{"formula": "γ′-trinickel aluminide", "sg": "Pm-3m", "case": "substitutional Rh impurity at the Al site, on 1 of 8 sublattice sites", "xc": "hybrid DFT (HSE06)", "density of electronic states g(E) within roughly 0.4 eV on either side of the Fermi level [states/eV per atom]": 0.283, "spin polarization near the Fermi level [%]": -9.50, "net μ_spin per cell [μB]": 14.99, "maximum local spin moment [μB]": 1.429}
{"formula": "trigonal Hf8Ga2C3N3", "sg": "P-3m1", "case": "neutral Hf vacancy defect (next to 3 N), 48 atoms/cell", "xc": "DFT (r2SCAN)", "density of electronic states g(E) within roughly 0.4 eV on either side of the Fermi level [states/eV per atom]": 0.242}
{"formula": "VNbO4", "sg": "C2/c", "case": "neutral V vacancy, 24-atom cell", "xc": "DFT (PBEsol)", "density of electronic states g(E) within roughly 0.4 eV on either side of the Fermi level [states/eV per atom]": 0.378, "spin polarization near the Fermi level [%]": 66.22, "net μ_spin per cell [μB]": 2.991, "maximum local spin moment [μB]": 0.713}
{"formula": "hexagonal PdMoP2", "sg": "P6_3/mmc", "xc": "DFT (PBEsol)", "density of electronic states g(E) within roughly 0.4 eV on either side of the Fermi level [states/eV per atom]": 0.340}
{"formula": "orthorhombic Sr4MoVO8", "sg": "Cmmm", "case": "neutral O vacancy defect (next to 1 Mo), 28 atoms/cell", "xc": "hybrid DFT (HSE06)", "density of electronic states g(E) within roughly 0.4 eV on either side of the Fermi level [states/eV per atom]": 0.065, "spin polarization near the Fermi level [%]": 98.94, "net μ_spin per cell [μB]": 6, "maximum local spin moment [μB]": 1.385}
{"formula": "orthorhombic WAlO4", "sg": "Cmmm", "case": "substitutional Si impurity at the O site (next to 1 Al and 2 W), doped with 12.5% silicon", "xc": "r2SCAN+SOC", "remark": "doubtful: the average over energy may be far from the value at the Fermi level itself, and can even change the other way", "density of electronic states g(E) within roughly 0.4 eV on either side of the Fermi level [states/eV per atom]": 0.231}
{"formula": "cubic Fr2TaCl6", "sg": "Fm-3m", "xc": "r2SCAN+SOC", "density of electronic states g(E) within roughly 0.4 eV on either side of the Fermi level [states/eV per atom]": 0.692}
{"formula": "tetragonal TiTaSn4", "sg": "I4/mcm", "case": "neutral native Sn interstitial, 24 atoms/cell", "xc": "HSEsol", "density of electronic states g(E) within roughly 0.4 eV on either side of the Fermi level [states/eV per atom]": 0.367}
{"formula": "orthorhombic NbCoB2", "sg": "Pnma", "xc": "DFT (PBEsol)", "density of electronic states g(E) within roughly 0.4 eV on either side of the Fermi level [states/eV per atom]": 0.537}
{"formula": "trigonal TaSnSSe3", "sg": "P3m1", "case": "substitutional Cl impurity at the S site, on 1 of 4 sublattice sites", "xc": "DFT-LDA", "remark": "doubtful: the average over energy may be far from the value at the Fermi level itself, and can even change the other way", "density of electronic states g(E) within roughly 0.4 eV on either side of the Fermi level [states/eV per atom]": 0.328}
{"formula": "Nb2GaN", "sg": "P63/mmc", "xc": "hybrid DFT (HSE06)", "density of electronic states g(E) within roughly 0.4 eV on either side of the Fermi level [states/eV per atom]": 0.366}
{"formula": "orthorhombic Ni3O4", "sg": "Cmmm", "xc": "DFT (r2SCAN)", "remark": "not the ground state; doubtful", "density of electronic states g(E) within roughly 0.4 eV on either side of the Fermi level [states/eV per atom]": 0.823}
{"formula": "hexagonal SrAg3Al2", "sg": "P6/mmm", "case": "substitutional Pd impurity at the Ag site, on 1 of 18 sublattice sites", "xc": "DFT (PBEsol)", "density of electronic states g(E) within roughly 0.4 eV on either side of the Fermi level [states/eV per atom]": 0.455}
{"formula": "Rh2Sn", "sg": "Pnma", "xc": "DFT (r2SCAN)", "density of electronic states g(E) within roughly 0.4 eV on either side of the Fermi level [states/eV per atom]": 0.687}
{"formula": "trigonal Ni2AgCuAl6", "sg": "P3m1", "case": "neutral Al-on-Ni antisite defect (site 1 of 2), 40 atoms/cell", "xc": "WC", "density of electronic states g(E) within roughly 0.4 eV on either side of the Fermi level [states/eV per atom]": 0.253}
{"formula": "Sc4PdNi2Cu", "sg": "R-3m", "xc": "DFT-LDA", "density of electronic states g(E) within roughly 0.4 eV on either side of the Fermi level [states/eV per atom]": 0.737}
{"formula": "cubic CuGaGe", "sg": "F-43m", "case": "substitutional Cd impurity at the Ga site, on 1 of 8 sublattice sites", "xc": "hybrid DFT (HSE06)", "density of electronic states g(E) within roughly 0.4 eV on either side of the Fermi level [states/eV per atom]": 0.307}
{"formula": "monoclinic Ti2Pd5", "sg": "C2/c", "xc": "DFT (r2SCAN)", "density of electronic states g(E) within roughly 0.4 eV on either side of the Fermi level [states/eV per atom]": 0.670}
{"formula": "Ru3PtGa4", "sg": "R-3m", "case": "Ge substituting for Ga (14-fold site), 1 in 16", "xc": "hybrid DFT (HSE06)", "density of electronic states g(E) within roughly 0.4 eV on either side of the Fermi level [states/eV per atom]": 0.191}
{"formula": "trigonal GaAl2N2As", "sg": "P3m1", "xc": "BEEF-vdW", "density of electronic states g(E) within roughly 0.4 eV on either side of the Fermi level [states/eV per atom]": 0.121}
{"formula": "LaYAuSi3", "sg": "Fmmm", "case": "neutral Si-on-Au antisite, 24-atom cell", "xc": "hybrid DFT (HSE06)", "density of electronic states g(E) within roughly 0.4 eV on either side of the Fermi level [states/eV per atom]": 0.275}
{"formula": "orthorhombic ordered TaW2.5Mo0.5", "sg": "Pbam", "case": "neutral W vacancy defect (site 2 of 3), 32 atoms/cell", "xc": "TM", "density of electronic states g(E) within roughly 0.4 eV on either side of the Fermi level [states/eV per atom]": 0.560}
{"formula": "tetragonal PtPd9Bi2", "sg": "P4/mmm", "case": "neutral Bi vacancy defect, 24 atoms/cell", "xc": "hybrid DFT (HSE06)", "density of electronic states g(E) within roughly 0.4 eV on either side of the Fermi level [states/eV per atom]": 0.830}
{"formula": "Au4In5Sn3", "sg": "I-42m", "xc": "HISS", "density of electronic states g(E) within roughly 0.4 eV on either side of the Fermi level [states/eV per atom]": 0.291}
{"formula": "monoclinic TiSnTaS6", "sg": "Cm", "case": "neutral native Sn interstitial, 27 atoms/cell", "xc": "rVV10", "density of electronic states g(E) within roughly 0.4 eV on either side of the Fermi level [states/eV per atom]": 0.360}
{"formula": "orthorhombic MgCrFe2B4", "sg": "Pmmm", "xc": "HSEsol", "density of electronic states g(E) within roughly 0.4 eV on either side of the Fermi level [states/eV per atom]": 0.158, "spin polarization near the Fermi level [%]": 8.51, "maximum local spin moment [μB]": 2.184}
{"formula": "trigonal NbMoSeTe3", "sg": "P3m1", "case": "neutral F interstitial, 24 atoms/cell", "xc": "r2SCAN+rVV10", "remark": "doubtful", "density of electronic states g(E) within roughly 0.4 eV on either side of the Fermi level [states/eV per atom]": 0.351, "net μ_spin per cell [μB]": 2.292, "maximum local spin moment [μB]": 0.340}
{"formula": "Co2AgSn4", "sg": "C2/m", "xc": "DFT (r2SCAN)", "density of electronic states g(E) within roughly 0.4 eV on either side of the Fermi level [states/eV per atom]": 0.579}
{"formula": "hexagonal Y2Ni3Cu", "sg": "P6_3/mmc", "case": "neutral Y vacancy defect, 36 atoms/cell", "xc": "r2SCAN+rVV10", "density of electronic states g(E) within roughly 0.4 eV on either side of the Fermi level [states/eV per atom]": 0.593}
{"formula": "orthorhombic SrPdAuSn2", "sg": "Cmme", "xc": "HSE12s", "density of electronic states g(E) within roughly 0.4 eV on either side of the Fermi level [states/eV per atom]": 0.356}
{"formula": "Ni2In3", "sg": "P-3m1", "case": "Cr substituting for In (11-fold site), 1 in 18", "xc": "DFT (PBEsol)", "density of electronic states g(E) within roughly 0.4 eV on either side of the Fermi level [states/eV per atom]": 0.417, "spin polarization near the Fermi level [%]": 10.81, "net μ_spin per cell [μB]": 3.676, "maximum local spin moment [μB]": 3.210}
{"formula": "gamma-Nb4N3", "case": "substitutional Mg impurity at the Nb site (5-fold site), doped with 25% magnesium", "xc": "r2SCAN+D3(BJ)", "density of electronic states g(E) within roughly 0.4 eV on either side of the Fermi level [states/eV per atom]": 0.280}